Simulation summary

Crystal  System  Method  Remark  H–Cl distance between the reacting atoms in the transition state [Å]  Mo–O distance between the reacting atoms in the transition state [Å]  O–H distance between the reacting atoms in the transition state [Å]  Mo–Cl distance between the reacting atoms in the transition state [Å]
amorphous SiO$_{2}$ surface bearing 4.1 OH groups per nm²  reaction O-H* + MoCl5 → O-MoCl4* + HCl at a full inhibitor layer of pivalic acid (bound by tBuCOOH + OH* → C5H9O2* + H2O; 2.8 per nm²), less one molecule per cell,, surface cell area 1.45 nm²  r²SCAN+rVV10  one patch of a glass that a learned potential made; the slab has a lower form  1.46  2.00  1.32  2.66
amorphous Al$_{2}$O$_{3}$ surface bearing 7.2 OH groups per nm²  reaction O-H* + MoO2Cl2 → O-MoO2Cl* + HCl at a full inhibitor layer of methanesulfonic acid (bound by MeSO3H + OH* → CH3SO3* + H2O; 3.6 per nm²), surface cell area 1.11 nm²  r²SCAN+rVV10  one patch of a glass that a learned potential made; the slab has a lower form  1.48  2.19  1.38  2.63